Q: What does HSE06@PBE give for a freestanding sheet of mercury bromide HgBr2?
A: The calculated band gap is 3.28 eV.

Q: What does PBE give for tetragonal calcium lead fluoride Ca3PbF8 (P4/mmm, tetragonal) (under +5.4% shear between [110] and [001])?
A: The hole mass (harmonic mean over directions) is 3.104 m_e, the energy relative to the unstrained cell is 3.410 meV/atom and the shear stress is 1.357 GPa.

Q: What does PET-OMAD-S (machine-learned potential) give for GeSi5 (C2/m) (-1.5% uniaxial strain along [001])?
A: The volume is 20.2 Å³ per atom.

Q: What does PBEsol give for tetragonal sodium aluminum sulfide NaAlS2 (I41/amd, tetragonal)?
A: The volume is 17.9 Å³ per atom.

Q: What does LAK give for monoclinic Ba-Zr-Al compound BaZrAl8 (C2/m, monoclinic) (remark: doubtful: it includes the strain energy of another functional's geometry)?
A: The formation energy is -0.15 eV per atom.

Q: What does PBE give for orthorhombic Mn-Fe-Pt compound MnFePt2 (Pmmm, orthorhombic) (remark: not the ground state)?
A: The density of states within about 0.2 eV of the Fermi level is 0.835 states/eV per atom, the mean Fermi velocity is 3.550 10⁵ m/s, the spin polarisation near the Fermi level is -40.47 % and the largest spin moment on one atom is 3.678 μB.

Task: estimate the PBE+D3(BJ) result for orthorhombic ordered Mg0.75Zn0.25O (Cmmm, orthorhombic) (remark: without LO-TO splitting).
Answer: highest zone-center phonon 559 cm⁻¹

Q: What does PBEsol give for tetragonal indium gallium phosphide InGa2P3 (I-4m2, tetragonal)?
A: The elastic constant C33 is 120.0 GPa, the elastic constant C44 is 56.34 GPa, the Poisson's ratio (Hill average) is 0.261, the Vickers hardness (empirical estimate) is 6.663 GPa, the longitudinal speed of sound in a polycrystal is 5.560 km/s and the transverse speed of sound in a polycrystal is 3.162 km/s.

Task: estimate the PBE+D3(BJ)+SOC result for face-centered cubic Au.
Answer: density of states within about 0.2 eV of the Fermi level 0.298 states/eV per atom and mean Fermi velocity 12.86 10⁵ m/s

Task: estimate the r2SCAN result for rhombohedral FeBiO3 (remark: not the ground state).
Answer: magnetic moment 1.00 μB per atom
In experiments on FeBiO3 (perovskite), the saturation moment per atom is 0.01 μB (in a saturating field, 5 K, weak ferromagnetism of canted antiferromagnet, epitaxial film, SQUID magnetometry).

Q: What does PBEsol give for orthorhombic Co-Ni-Cu compound Co3Ni3Cu2 (Pmm2, orthorhombic) (ε_biax = -1% in the (100) plane)?
A: The density of states within about 0.2 eV of the Fermi level is 1.086 states/eV per atom, the spin polarisation near the Fermi level is -68.43 %, the largest spin moment on one atom is 1.626 μB, the energy relative to the unstrained cell is 2.766 meV/atom and the mean in-plane stress, positive in tension is -4.159 GPa.

Task: estimate the PBEsol result for tetragonal silver oxide AgO (P42/mmc, tetragonal).
Answer: lowest optical phonon at the zone centre (negative if imaginary) 118.7 cm⁻¹